DFT results

Compound & Symmetry & Theory & Remark & Longitudinal speed of sound in a polycrystal [km/s] & Transverse speed of sound in a polycrystal [km/s] & Elastic Debye temperature [K] \\
\hline
Mg$_2$Cd$_3$Se$_2$S$_3$ & #8 & r²SCAN & - & 4.372 & 2.055 & 233.7 \\
Mg$_2$Cd$_2$SeS$_3$ & #44 & GGA-PBEsol & - & 5.267 & 2.952 & 364.3 \\
MgZn$_3$Ge$_2$O$_8$ & #166 & GGA-PBEsol & - & 7.044 & 3.642 & 558.3 \\
Mg$_5$ZnSe$_6$ & #8 & GGA-PBEsol & - & 4.451 & 2.110 & 240.2 \\
IrRhPt$_{10}$ & #139 & GGA-PBEsol & - & 4.442 & 2.051 & 280.1 \\
Zn2Cd2SSe2Te & Amm2 & GGA-PBEsol & - & 3.891 & 1.927 & 218.4 \\
ordered Cd$_{0.25}$Zn$_{0.75}$O & #215 & PET-OMAD-S (machine-learned potential) & - & 5.372 & 2.308 & 332.2 \\
ordered Mg$_{1.5}$Zn$_{0.5}$Si & #224 & GGA-PBEsol & - & 6.394 & 3.753 & 457.0 \\
Ti$_2$HfC$_3$ & #71 & GGA-PBEsol & - & 7.898 & 4.770 & 712.2 \\
La$_2$YTl$_3$Se$_6$ & #12 & GGA-PBEsol & - & 3.245 & 1.812 & 193.8 \\
Al₃GaInP₅ & Imm2, #44 & GGA-PBEsol & - & 6.538 & 3.638 & 435.2 \\
IrIn$_2$ & #225 & PET-OMAD-S (machine-learned potential) & - & 3.716 & 1.672 & 202.8 \\
Y6AlGaCN & F-43m & HSE & - & 6.177 & 3.863 & 450.8 \\
WMo$_2$Cr & #216 & GGA-PBEsol & - & 6.092 & 3.214 & 439.3 \\
MgPt$_6$Ag & #225 & EAM (force field) & - & 4.255 & 1.835 & 248.5 \\
TiNi2 & Fd-3m & PET-OMat-S (machine-learned potential) & - & 6.436 & 3.516 & 503.5 \\
Cd$_3$HgZn$_2$Te$_5$Se & #8 & GGA-PBEsol & - & 3.307 & 1.649 & 175.4 \\
Br2 P1 Sb1 Sr4 & I4̄m2 & DFT-LDA & - & 3.757 & 2.183 & 229.0 \\
Zr$_3$As$_4$ & #220 & PET-OMat-S (machine-learned potential) & - & 5.010 & 2.602 & 321.4 \\
NbCo$_4$Ag & #216 & PET-OMat-S (machine-learned potential) & - & 5.292 & 2.743 & 390.8 \\
LiCuInAlTe$_3$S & #1 & GGA-PBEsol & - & 3.722 & 1.921 & 214.4 \\
CsBeAs & #194 & vdW-DF3-opt1 & - & 4.143 & 2.530 & 282.0 \\
Sc$_4$TiVPt$_6$ & #12 & GGA-PBEsol & - & 4.207 & 1.827 & 241.6 \\
CrAu$_3$ & #221 & GGA-PBEsol & not the ground state & 3.521 & 1.411 & 186.7 \\